Simulation summary

Crystal & Symmetry & System & Method & Result \\
\hline
monoclinic RuAu$_3$Zn$_6$ & P2$_1$/m, monoclinic & 99Ru Mössbauer parameters & r²SCAN & Ru Mössbauer shift δ (w.r.t. Ru metal) -0.66 mm/s; eQV_zz(Ru) -0.16 mm/s; EFG V$_{zz}$ (Ru) -2.04 ×10²¹ V/m²; electric field gradient asymmetry η at the ruthenium nucleus 0.36 \\
C9H12N4O4S & P-1 & - & r2SCAN + SOC & spin-orbit-induced spin splitting in the valence band 0.00 meV; spin-splitting parameter α of the valence band 0.00 eV Å; SOC-induced conduction-band spin splitting 0.00 meV; spin-splitting coefficient α for conduction electrons 0.00 eV Å \\
monoclinic AgCuTiS$_3$ & P2$_1$/m, monoclinic & - & r²SCAN & volume per atom 18.3 A^3/atom \\
LaAu8Bi3 & R3m & - & r²SCAN & reflectance (λ = 450 nm) 59 %; reflectance (λ = 550 nm) 61 %; reflectance (λ = 633 nm) 61 %; reflectance (λ = 650 nm) 61 % \\
rhombohedral ScAl(BO$_3$)$_2$ & R$\bar{3}$, rhombohedral & - & HSE & computed band-gap energy 6.44 eV \\
orthorhombic CeCoSi$_2$ & Cmcm, orthorhombic & - & r²SCAN & DOS at E$_F$ 0.80 per eV per atom \\
tetragonal Ca$_3$YGa$_4$ & P4/mmm, tetragonal & - & r²SCAN & Ca 3d partial density of states at the Fermi level per eV per Ca atom 0.30; Y 4d partial density of states at the Fermi level per eV per Y atom 0.89; Ga 4s partial density of states at the Fermi level per eV per Ga atom 0.039; Ga 4p partial density of states at the Fermi level per eV per Ga atom 0.43 \\
monoclinic La$_2$RhIr & P2$_1$/m, monoclinic & 193Ir Mössbauer parameters & r²SCAN & Ir Mössbauer shift δ (w.r.t. Ir metal) 2.39 mm/s \\
tetragonal CeMo$_2$Si$_2$C & P4/mmm, tetragonal & - & r²SCAN & 3p-projected electron count per Si site in the occupied bands 2.7; centre of gravity of the occupied Si 3p states with respect to the Fermi energy -3.50 eV; 2p-projected electron count per C site in the occupied bands 3.1; centre of gravity of the occupied C 2p states with respect to the Fermi energy -4.25 eV \\
half-Heusler MgNiBi & - & - & r²SCAN & 3d-projected electron count per Ni site in the occupied bands 9.1; centre of gravity of the occupied Ni 3d states with respect to the Fermi energy -1.54 eV; 6s-projected electron count per Bi site in the occupied bands 1.8; centre of gravity of the occupied Bi 6s states with respect to the Fermi energy -11.38 eV; 6p-projected electron count per Bi site in the occupied bands 4.1; centre of gravity of the occupied Bi 6p states with respect to the Fermi energy -3.24 eV \\
tetragonal RhIrPt$_6$ & P4/mmm, tetragonal & - & r²SCAN & avg. Bader vol. (Rh) 13.5 Å³; avg. Bader vol. (Ir) 14.8 Å³; avg. Bader vol. (Pt) 15.2 Å³ \\
CaCuP & P-6m2 & - & r²SCAN & volume-normalized absorption cross section of a small nanosphere in water (400–700 nm) 8.4 μm²/μm³; volume-normalized absorption cross section of a small nanosphere in water (700–1350 nm) 0.83 μm²/μm³ \\